When Rh2PtCu2Al3 in Cmm2 is calculated with PET-MAD-S 1.6 (machine-learned potential), the E_f is -0.6 eV per atom.
We ran DFT-PBEsol on orthorhombic Rb3Li2I5 in Immm and found that its atomic volume is 37 A^3/atom.
When tetragonal HfZrMoPd in P4mm is calculated with DFT-PBEsol, the lowest Γ-point phonon frequency excluding acoustic modes (imaginary reported as negative) is 88.90 1/cm, the ρph(300 K) in the ab plane is 19.51 μΩ·cm, the ρph(300 K) along c is 23.57 μΩ·cm, the total EPC strength λ is 0.392 and the conduction-electron mean free path at 300 K is 7.168 nm.
When tetragonal K5PS in P4/mmm is calculated with SOGGA (remark: doubtful), the static dielectric constant is 16.
We ran DFT-r2SCAN on orthorhombic PbGe3Si in Imm2 (+3% strain applied along the [010] axis) and found that its unit cell dimension a is 4.114 angstrom, its b-axis lattice constant is 4.262 angstrom, its c lattice constant is 29.45 angstrom, its volumetric mass density is 5.829 g/cm^3, its ⟨dNN⟩ is 2.518 angstrom and its minimum first-shell distance around Ge is 2.481 angstrom.
When monoclinic ZnCdSn3O8 in Cm (+0.5% strain applied along the [010] axis) is calculated with DFT-PBEsol (remark: without LO-TO splitting), the top zone-centre optical mode is 647 1/cm.
When cubic V2WRu in Fm-3m (external pressure of 3 GPa) is calculated with r²SCAN+SOC, the DOS near EF (about ±0.2 eV) is 0.425 states/eV per atom and the average vF is 2.804 10⁵ m/s.
We ran DFT-PBEsol on tetragonal Co4Ni4AsP3 in I4mm (remark: without LO-TO splitting) and found that its top zone-centre optical mode is 475 1/cm.
We ran DFT-HSE06 on orthorhombic In2Ga2AlP5 in Imm2 and found that its theoretical energy gap is 2.3 eV.
When rhombohedral Na2SnGeCl6 in R3 is calculated with DFT-PBEsol, the static dielectric constant is 11.
We ran DFT-HSE06 on PdSnSb2 in Cmmm and found that its atomic volume is 24 A^3/atom.
When rhombohedral In6GaP3As4 in R3m is calculated with PET-OMat-S (machine-learned potential), the atomic volume is 27 A^3/atom.